Simulation summary

According to r²SCAN+rVV10, the reaction HBr(g) → Br(surface) + 1/2 H2(g) on Br-adsorbed Ag(100) (θ = 12.0 Br/nm², initially adsorbate-free surface) (simulation cell with a 1.33 nm² cross-section parallel to the surface) (remark: this method missed its lab check; a rebuilt layer, which a real surface needn't reach) has an integral reaction energy at this coverage, averaged from zero coverage of -0.98 eV.
At the r²SCAN+rVV10 level, the reaction O(surface) + 2 HF(g) → 2 F(surface) + H2O(g) on reconstructed fluorinated monoclinic HfO₂(1̄11) surface bearing F, after replacement of 0.8 O atoms per nm² with 2 F each (simulation cell with a 1.31 nm² cross-section parallel to the surface) (remark: not checked against measurements; a rebuilt layer, which a real surface needn't reach) shows an integral reaction energy at this coverage, averaged from zero coverage of -1.31 eV.
According to RPBE//r²SCAN+rVV10, the reaction HCl(g) → Cl(surface) + 1/2 H2(g) on Cl-adsorbed Ir(111) (θ = 11.8 Cl/nm², initially adsorbate-free surface) (simulation cell with a 0.76 nm² cross-section parallel to the surface) (remark: r2SCAN+rVV10 missed its lab check; a rebuilt layer, which a real surface needn't reach) has an integral reaction energy at this coverage, averaged from zero coverage of 0.11 eV.
At the rev-vdW-DF2//r²SCAN+rVV10 level, the reaction OH(surface) + HF(g) → F(surface) + H2O(g) on hydroxylated β-Ga₂O₃(010) (initially 5.8 terminal and 5.8 bridging OH/nm²) with 8.7 OH/nm² replaced by F (simulation cell with a 1.37 nm² cross-section parallel to the surface) (remark: not checked against measurements; a rebuilt layer, which a real surface needn't reach) shows an integral reaction energy at this coverage, averaged from zero coverage of -0.19 eV and a mean ΔE_rxn from 5.8 nm⁻² up to this coverage of -0.06 eV.
At the rev-vdW-DF2//r²SCAN+rVV10 level, the reaction H(surface) + 1/2 Cl2(g) → Cl(surface) + 1/2 H2(g) on partially Cl-substituted Si(111):H (one H per top Si atom, 2.6 H nm⁻² exchanged for Cl) (simulation cell with a 1.15 nm² cross-section parallel to the surface) (remark: r2SCAN+rVV10 missed its lab check on metals) shows an integral reaction energy at this coverage, averaged from zero coverage of -1.74 eV.
According to r²SCAN+rVV10, the reaction HCl(g) → HCl(surface, split or whole) on OH-bearing a-SiO₂ + 4.1 HCl(ads)/nm² in a rearranged geometry (simulation cell with a 1.45 nm² cross-section parallel to the surface) (remark: not checked against measurements; a rebuilt layer, which a real surface needn't reach; one patch of a glass that a learned potential made) has an integral reaction energy at this coverage, averaged from zero coverage of -0.51 eV and a mean ΔE_rxn from 2.8 nm⁻² up to this coverage of -0.41 eV.
According to r²SCAN+rVV10, the reaction H(g) → H(surface) on TiN(100) + 22.4 H/nm² (adsorbed on the bare surface) (simulation cell with a 0.71 nm² cross-section parallel to the surface) (remark: not checked against measurements; a rebuilt layer, which a real surface needn't reach) has an integral reaction energy at this coverage, averaged from zero coverage of -2.30 eV.
According to r²SCAN+rVV10, the reaction HCl(g) → HCl(surface, split or whole) on GaN(0001) surface precovered with 3/4 ML OH and 1/4 ML H₂O atop Ga, with 3.8 HCl per nm² then adsorbed (simulation cell with a 1.05 nm² cross-section parallel to the surface) (remark: not checked against measurements; a rebuilt layer, which a real surface needn't reach; the polar slab has an unscreened field; the starting surface has a lower form) has an integral reaction energy at this coverage, averaged from zero coverage of -1.15 eV and a mean ΔE_rxn from 1.9 nm⁻² up to this coverage of -0.89 eV.
At the rev-vdW-DF2//r²SCAN+rVV10 level, the reaction HF(g) → HF(surface, split or whole) on AlN(0001) surface precovered with 3/4 ML NH₂ and 1/4 ML NH₃ atop Al, with 4.0 HF per nm² then adsorbed (simulation cell with a 1.00 nm² cross-section parallel to the surface) (remark: not checked against measurements; the polar slab has an unscreened field) shows an integral reaction energy at this coverage, averaged from zero coverage of -1.70 eV and a mean ΔE_rxn from 2.0 nm⁻² up to this coverage of -1.86 eV.
At the rev-vdW-DF2//r²SCAN+rVV10 level, the reaction HF(g) → HF(surface, split or whole) on β-Si3N4(0001) with 6.0 F and 6.0 NH per nm², after adsorbing 2.7 HF per nm² (1.50 nm² cell) (remark: not checked against measurements; a rebuilt layer, which a real surface needn't reach) shows an integral reaction energy at this coverage, averaged from zero coverage of -0.89 eV and a mean ΔE_rxn from 1.3 nm⁻² up to this coverage of -0.97 eV.
At the RPBE//r²SCAN+rVV10 level, the reaction O(surface) + Cl2(g) → 2 Cl(surface) + 1/2 O2(g) on initially clean m-ZrO₂(1̄11) after O → 2 Cl exchange at 5.3 O sites per nm² (simulation cell with a 1.33 nm² cross-section parallel to the surface) (remark: not checked against measurements; a rebuilt layer, which a real surface needn't reach) shows an integral reaction energy at this coverage, averaged from zero coverage of 0.07 eV.
At the r²SCAN+rVV10 level, the reaction 1/2 H2(g) → H(surface) on H-adsorbed Pd(111) (θ = 22.9 H/nm², initially adsorbate-free surface) (simulation cell with a 0.79 nm² cross-section parallel to the surface) (remark: this method missed its lab check; its electronic state is in doubt; r2SCAN+rVV10's magnetism here may be an artefact) shows an integral reaction energy at this coverage, averaged from zero coverage of -0.42 eV and a mean ΔE_rxn from 15.3 nm⁻² up to this coverage of -0.12 eV.
According to RPBE//r²SCAN+rVV10, the reaction 1/2 O2(g) → O(surface) on O-adsorbed Cu(111) (θ = 13.7 O/nm², initially adsorbate-free surface) (simulation cell with a 0.66 nm² cross-section parallel to the surface) (remark: r2SCAN+rVV10 missed its lab check; a rebuilt layer, which a real surface needn't reach) has an integral reaction energy at this coverage, averaged from zero coverage of -0.98 eV and a mean ΔE_rxn from 9.1 nm⁻² up to this coverage of -0.68 eV.
According to RPBE//r²SCAN+rVV10, the reaction OH(surface) + HBr(g) → Br(surface) + H2O(g) on hydroxylated anatase TiO2(001), with 4.7 terminal OH per nm², after replacing 0.8 OH per nm² by Br (1.28 nm² cell) (remark: not checked against measurements; a rebuilt layer, which a real surface needn't reach) has an integral reaction energy at this coverage, averaged from zero coverage of -0.12 eV.
At the RPBE//r²SCAN+rVV10 level, the reaction H2S(g) → S(surface) + H2(g) on S-adsorbed Ni(100) (θ = 4.2 S/nm², initially adsorbate-free surface) (simulation cell with a 0.96 nm² cross-section parallel to the surface) (remark: r2SCAN+rVV10 missed its lab check; its electronic state is in doubt) shows an integral reaction energy at this coverage, averaged from zero coverage of -2.20 eV.
At the RPBE//r²SCAN+rVV10 level, the reaction H(surface) + HF(g) → F(surface) + H2(g) on 4H-SiC(0001), with one H on each top Si atom, after replacing 9.2 H per nm² by F (simulation cell with a 0.98 nm² cross-section parallel to the surface) (remark: r2SCAN+rVV10 missed its lab check on metals; a rebuilt layer, which a real surface needn't reach; on the hexagonally stacked one of this polytype's two terraces) shows an integral reaction energy at this coverage, averaged from zero coverage of -1.08 eV and a mean ΔE_rxn from 6.1 nm⁻² up to this coverage of -1.07 eV.
At the RPBE//r²SCAN+rVV10 level, the reaction F(g) → F(surface) on F-adsorbed Ru(0001) (θ = 23.8 F/nm², initially adsorbate-free surface) (simulation cell with a 0.76 nm² cross-section parallel to the surface) (remark: r2SCAN+rVV10 missed its lab check; a rebuilt layer, which a real surface needn't reach) shows an integral reaction energy at this coverage, averaged from zero coverage of -3.12 eV.
At the RPBE//r²SCAN+rVV10 level, the reaction HF(g) → F(surface) + 1/2 H2(g) on initially bare NiSi(010), in the setting Pnma, whose b is the shortest axis, after adsorbing 10.6 F per nm² (1.13 nm² cell) (remark: not checked against measurements; a rebuilt layer, which a real surface needn't reach; the starting surface has a lower form) shows an integral reaction energy at this coverage, averaged from zero coverage of -0.98 eV.
At the RPBE//r²SCAN+rVV10 level, the reaction O(surface) + Cl2(g) → 2 Cl(surface) + 1/2 O2(g) on previously bare (111) facet of bixbyite-phase Y₂O₃ on which O atoms at an areal density of 0.5 nm⁻² have each been replaced with 2 Cl (simulation cell with a 1.94 nm² cross-section parallel to the surface) (remark: not checked against measurements) shows an integral reaction energy at this coverage, averaged from zero coverage of -2.45 eV.
According to HSE06//r²SCAN+rVV10, the reaction H2O(g) → O(surface) + H2(g) on clean C(100)-(2×1) surface of diamond, with symmetric dimers, after uptake of 4.0 O atoms/nm² (simulation cell with a 1.01 nm² cross-section parallel to the surface) (remark: r2SCAN+rVV10 missed its lab check on metals; a rebuilt layer, which a real surface needn't reach; r2SCAN+rVV10's magnetism here may be an artefact) has an integral reaction energy at this coverage, averaged from zero coverage of -0.22 eV.
At the HSE06//r²SCAN+rVV10 level, the reaction H(g) → H(surface) on H-adsorbed Ge(100) (θ = 7.8 H/nm², clean starting surface: p(2×2), buckled dimers) (simulation cell with a 1.28 nm² cross-section parallel to the surface) (remark: r2SCAN+rVV10 missed its lab check on metals; a rebuilt layer, which a real surface needn't reach) shows an integral reaction energy at this coverage, averaged from zero coverage of -2.78 eV.
At the r²SCAN+rVV10 level, the reaction OH(surface) + 1/2 Cl2(g) → Cl(surface) + 1/2 O2(g) + 1/2 H2(g) on reconstructed hydroxylated (0001) surface of hexagonal La₂O₃ with 2.5 of its OH groups per nm² replaced by chlorine (simulation cell with a 1.20 nm² cross-section parallel to the surface) (remark: not checked against measurements) shows an integral reaction energy at this coverage, averaged from zero coverage of 0.41 eV.
At the r²SCAN+rVV10 level, the reaction HCl(g) → HCl(surface, split or whole) on initially clean α-Al₂O₃(0001) surface after adsorption of 2.9 HCl molecules per nm² (simulation cell with a 1.37 nm² cross-section parallel to the surface) (remark: not checked against measurements) shows an integral reaction energy at this coverage, averaged from zero coverage of -2.19 eV and a mean ΔE_rxn from 0.7 nm⁻² up to this coverage of -2.17 eV.
At the r²SCAN+rVV10 level, the reaction O(surface) + 2 HF(g) → 2 F(surface) + H2O(g) on previously bare (111) facet of bixbyite-phase In₂O₃ on which O atoms at an areal density of 5.1 nm⁻² have each been replaced with 2 F (simulation cell with a 1.78 nm² cross-section parallel to the surface) (remark: not checked against measurements; a rebuilt layer, which a real surface needn't reach) shows an integral reaction energy at this coverage, averaged from zero coverage of -1.75 eV and a mean ΔE_rxn from 3.4 nm⁻² up to this coverage of -1.49 eV.
According to rev-vdW-DF2//r²SCAN+rVV10, the reaction HF(g) → HF(surface, split or whole) on fluorinated wurtzite ZnO(0001) surface with 5.6 bridging F atoms per nm², following uptake of 1.8 HF molecules per nm² (simulation cell with a 1.08 nm² cross-section parallel to the surface) (remark: not checked against measurements; a rebuilt layer, which a real surface needn't reach; the polar slab has an unscreened field) has an integral reaction energy at this coverage, averaged from zero coverage of -1.40 eV and a mean ΔE_rxn from 0.9 nm⁻² up to this coverage of -1.30 eV.
According to RPBE//r²SCAN+rVV10, the reaction H(g) → H(surface) on H-adsorbed Al(111) (θ = 7.3 H/nm², initially adsorbate-free surface) (simulation cell with a 0.83 nm² cross-section parallel to the surface) (remark: r2SCAN+rVV10 missed its lab check; a rebuilt layer, which a real surface needn't reach) has an integral reaction energy at this coverage, averaged from zero coverage of -2.09 eV.
At the RPBE//r²SCAN+rVV10 level, the reaction F(g) → F(surface) on Mo(110)-(2×1)-O (0.5 ML, threefold hollow sites) after adsorption of 10.7 F atoms/nm² (simulation cell with a 1.12 nm² cross-section parallel to the surface) (remark: r2SCAN+rVV10 missed its lab check; a rebuilt layer, which a real surface needn't reach) shows an integral reaction energy at this coverage, averaged from zero coverage of -4.00 eV.
At the HSE06//r²SCAN+rVV10 level, the reaction O(surface) + Br2(g) → 2 Br(surface) + 1/2 O2(g) on initially bare amorphous InGaZnO4, after replacing 0.9 O per nm² by 2 Br each (1.16 nm² cell) (remark: not checked against measurements; one patch of a glass that a learned potential made) shows an integral reaction energy at this coverage, averaged from zero coverage of -1.64 eV.
At the HSE06//r²SCAN+rVV10 level, the reaction HCl(g) → Cl(surface) + 1/2 H2(g) on InP(110) + 5.4 Cl/nm² (adsorbed on the bare surface) (simulation cell with a 1.47 nm² cross-section parallel to the surface) (remark: r2SCAN+rVV10 missed its lab check on metals; a rebuilt layer, which a real surface needn't reach) shows an integral reaction energy at this coverage, averaged from zero coverage of -0.75 eV.
At the r²SCAN+rVV10 level, the reaction F(g) → F(surface) on NiAl(110) + 13.0 F/nm² (adsorbed on the bare surface) (simulation cell with a 0.92 nm² cross-section parallel to the surface) (remark: this method missed its lab check; a rebuilt layer, which a real surface needn't reach) shows an integral reaction energy at this coverage, averaged from zero coverage of -5.34 eV.